Crystal; Symmetry; Case; Functional; Remark; Result
quartz (silica); P3221; aluminum–vacancy defect pair (Al_Si–V_O), charge +1, atom: O with 1 Si at 1.61 Å and 1 Al at 1.68 Å, 1.7 Å from the defect; PBEsol ΔSCF on r2SCAN geometries; "such values missed their lab check; an unsure alignment"; O 1s binding energy shift with respect to the pristine bulk 0.02 eV
the reaction W(CH3)Br4* → WBr4* + CH3* on W(110); -; -; rev-vdW-DF2; "the saddle has no imaginary mode on a rigid slab; a reactant or product has no intact minimum; further bonds break past the saddle"; "length of the breaking W-C bond in the transition state 2.49 Å; q_Bader(ads) at the TS -1.47 e"
one H atom captured in an O vacancy in a-InGaZnO_x (In:Ga:Zn = 2:1:1); -; average over sites; HISS; "a learned potential made the glass; not checked against measurements; leaves out levels buried in the valence band, so may be too shallow; some of its traps are shallow in r2SCAN, and may ionise in a larger cell"; filled Kohn-Sham defect level relative to the conduction band minimum, charge -1 -1.23 eV
TaI5 + SiH2 → Ta(SiH2I)I4 (insertion, gas phase); -; -; ωB97X-D3(BJ); -; "reacting Ta-I bond length in reactant 1 2.61 Å; Mayer bond order of the reacting Ta-I bond in the first reactant 1.26; Hirshfeld stockholder charge of the first reactant's tantalum atom 0.34 e"
gallium nitride (GaN); -; nitrogen interstitial, total magnetic moment 2 μB for q = +1 and 1 μB for q = 0; DFT-HSE06; -; "ε(+/0) − E_v 2.00 eV; E_c − ε(+/0) 1.21 eV"
amorphous InGaZnO4 (cooled at 270 K/ps); -; "Zn atom (neighbours O at 1.94, 2.01 and 2.13 Å; H at 1.66 Å; nearest metal In at 3.02 Å; 1.48 Å from the defect) at an O vacancy holding one H (charge -1; as H on metal; the missing O was bonded to 1 In, 1 Ga and 1 Zn; nearest metals Zn at 1.5 Å, Ga at 2.0 Å, In at 2.8 Å, In at 3.2 Å and Ga at 3.3 Å)"; HSE06 on r2SCAN geometries; "such values missed their lab check; a learned potential made the glass; it may ionize in a larger cell; metals trap two of the electrons, and in HSE06 such forms are almost never as stable as charge +1"; "zinc-67 quadrupolar coupling C_Q 24.7 MHz; quadrupolar asymmetry parameter η_Q 0.47"
AlH(CH3)2Cl(ads) + Ti(CH3)Cl2(ads) → Ti(CH3)2Cl2(ads) + AlH(CH3)Cl(ads) on Al-terminated γ-TiAl(110); -; -; harmonic transition-state theory on RPBE//rev-vdW-DF2; "a bond is so stretched that an adsorbate may be little more than its pieces; may include the slab's own magnetism; close to its periodic image, so may depend on the cell's size; a lower path, on which other bonds change too, may exist; the barrier may be far too high, as the path may not begin at the reactant's lowest pose; only an estimate, as no saddle converged"; "lg(k_f/s⁻¹) at 200 °C, site-normalised, unit coverages 2.0; lg(k_f/s⁻¹) at 300 °C, site-normalised, unit coverages 3.9; lg(k_f/s⁻¹) at 400 °C, site-normalised, unit coverages 5.2"
magnesium oxide (MgO); -; boron interstitial, defects of charge +3 at 1 × 10²⁰ cm⁻³, no scattering by free electrons or holes; r2SCAN + T-matrix and Boltzmann transport; "this method missed its lab check on dopants that give free carriers; the defect's scattering is probably a little low"; lattice thermal conductivity at 300 K with defect scattering from force-constant changes only (defect mass neglected) 35.8 W/(m·K)
4H-SiC(0001), with one H on each top Si atom; -; reaction Si-H* + HfCl4 → Si-HfCl3* + HCl (ligand exchange on a hydrogen-ended surface), surface supercell of 0.98 nm²; transition-state theory on ωB97M-V//r2SCAN+rVV10; "not checked against measurements; on the hexagonally stacked one of this polytype's two terraces"; "log10 of the rate constant in s⁻¹ from the adsorbed state at 300 °C -12.8; log10 of the rate constant in s⁻¹ from the adsorbed state at 400 °C -9.0"
gaseous HfI4; -; name: hafnium tetraiodide; ωB97M-V//ωB97X-D3(BJ); -; "contribution of iodine 5p atomic orbitals to the molecular orbital that loses an electron on vertical ionization 100 %; RMS radius of the vertically ionized orbital 2.9 Å"
unsupported 8-cation-layer (101) slab cleaved from ferroelectric o-HfO2 (Pca21); -; polar c axis, coverage of 1 HF per 36 Å² on each face; one-shot HSE06 on r2SCAN+rVV10 orbitals and geometries; "not checked against measurements; includes the effect of the field from its faces' net charge"; "surface excess energy per unit area relative to the parent crystal and gaseous HF at 0 K, averaged over both sides 0.654 J/m²; ΔE vs. bulk m-phase (P21/c) and free HF at 0 K 257.6 meV per cation; E_ads per HF on the clean slab (negative if exothermic) -2.901 eV"
O-atom transfer MoI4(g) + N2O(g) → MoOI4(g) + N2(g); -; -; PBE0-D3(BJ)//ωB97X-D3(BJ); "the same calculation in ωB97M-V missed its lab check on activation energies; spin-contaminated"; enthalpic barrier at 298 K from infinitely separated reactants along the singlet reaction path 140.5 kJ mol⁻¹
Al(CH3)2* + ScI3* → Al(CH3)2I* + ScI2* on Al3Sc(111) (Al/Sc termination); -; -; r2SCAN+rVV10//rev-vdW-DF2; "the same calculation in rev-vdW-DF2 missed its lab check; the saddle is only one stage's, and another may be higher; the barrier may be too low, as DFT didn't follow the whole path; DFT didn't follow the whole path; the top lies below the separated reactants or products"; reaction barrier referenced to the separately adsorbed reactants 0.51 eV
aluminum nitride (AlN); -; silicon substituting for nitrogen, charge +2, spin 3/2, about C3v symmetry, nucleus: Al with 4 N at 1.85 to 1.94 Å and 1 Al at 2.61 Å, 4.6 Å from the atom with the most spin, mean of 3 alike; DFT-HSE06; the isotropic part lacks core polarization; "²⁷Al Fermi contact coupling A_iso 3.72 MHz; axial hyperfine coupling constant b of ²⁷Al with A∥ = a + 2b 0.79 MHz"
the gas-phase dissociative electron attachment e⁻ + Ta(NH2) → Ta + NH2⁻; -; -; B2GP-PLYP-D3(BJ)//ωB97X-D3(BJ); "not checked against measurements; spin-contaminated; an atom's spin-orbit lowering may be too small"; thermochemical threshold at 0 K 3.26 eV
amorphous In-Ga mixed oxide with a molar In-to-Ga ratio of 1:1; -; "O atom (bonded to 4 In; 3.56 Å from the defect) at an O vacancy (charge +2; the missing O was bonded to 2 In and 1 Ga; nearest metals In at 2.1 Å, In at 2.4 Å, Ga at 2.6 Å, Ga at 3.6 Å and In at 3.7 Å)"; HSE06 on r2SCAN geometries; "such values missed their lab check; a learned potential made the glass; includes a lasting rearrangement of the glass"; ¹⁷O quadrupole coupling constant (C_Q) -3.15 MHz
the gas-phase ion-pair formation e⁻ + SiOF(OH) → SiO(OH)⁺ + F⁻ + e⁻; -; -; PBE0-D3(BJ)//ωB97X-D3(BJ); not checked against measurements; thermochemical threshold at 0 K 12.14 eV
amorphous In-Ga-Zn oxide (In:Ga:Zn = 1:1:4); -; "O atom (of a hydroxyl; neighbours Zn at 2.02 Å (which has 4 O), In at 2.10 Å (4 O), Zn at 2.34 Å (5 O); H at 1.009 Å; 1.01 Å from the defect) at interstitial H (charge -1; as a hydroxyl; nearest metals In at 2.5 Å, Zn at 2.7 Å, Zn at 2.7 Å, Zn at 2.7 Å and Zn at 2.7 Å)"; LAK on r2SCAN geometries; "such values missed their lab check; a learned potential made the glass; metals trap two of the electrons, and in HSE06 such forms are almost never as stable as charge +1; includes a lasting rearrangement of the glass; the sign means little, as η is near 1"; "¹⁷O quadrupole coupling constant (C_Q) -4.68 MHz; quadrupolar asymmetry parameter η_Q 0.94"
alpha-aluminum fluoride; R-3c; ruthenium substituting for aluminum; DD-RSH-CAM; -; "ZPL energy for electron capture by the +1 charge state 9.13 eV; E_rel (e⁻ capture at q = +1) 1.60 eV; average phonon energy for electron capture in charge state +1 93 meV; Huang–Rhys factor (lower bound) for electron capture in the +1 charge state 17.2; classical electron capture barrier ΔE_b (initial charge +1) 8.86 eV; emission peak energy for radiative electron capture in charge state +1 7.53 eV"
germanium (Ge); -; substitutional tantalum; DFT-HSE06; this charge state isn't settled; "distance between Ta and its nearest neighbor Ge in the +1 charge state 2.62 Å; off-center displacement of Ta (charge state +1) 2.20 Å"
zinc-blende GeSi; -; lithium substituting for germanium; r2SCAN with HSE06 band edges; "not converged with the cell's size; a charge may not be stable; such peaks were too low in GaN"; peak photon energy emitted if hole capture by the -2 charge state is radiative 0.76 eV
gaseous Ru(CO)4; -; name: tetracarbonylruthenium; ωB97M-V//ωB97X-D3(BJ); -; "contribution of ruthenium 4d atomic orbitals to the molecular orbital that loses an electron on vertical ionization 78 %; contribution of ruthenium 5s atomic orbitals to the molecular orbital that loses an electron on vertical ionization 8 %; contribution of carbon 2p atomic orbitals to the molecular orbital that loses an electron on vertical ionization 6 %; contribution of oxygen 2p atomic orbitals to the molecular orbital that loses an electron on vertical ionization 6 %; RMS radius of the vertically ionized orbital 1.4 Å"
β-gallium oxide; C2/m; arsenic substituting for oxygen, O site surrounded by 3 Ga atoms averaging 1.91 Å away, m_tot(q = 0) = 1 μB, m_tot(q = -1) = 0 μB; DFT-r2SCAN; "one charge is never the lowest (negative U); such barriers missed their lab check, and real ones can be far lower"; "classical thermal barrier for electron capture from the 1D configuration-coordinate model, starting charge state 0 0.00 eV; E_b (Marcus), electron capture, q = 0 0.00 eV"
Al(CH3)Cl2(ads) on CoAl(110) with Al/Co termination; -; -; detailed balance with unit sticking on r2SCAN+rVV10//rev-vdW-DF2; "the same calculation in rev-vdW-DF2 missed its lab check on binding energies; some starts fell apart, so it may be short-lived; the slab's lower magnetic state isn't used"; "log10(k_des/s⁻¹) at 200 °C -2.5; log10(k_des/s⁻¹) at 300 °C 0.8; log10(k_des/s⁻¹) at 400 °C 3.1"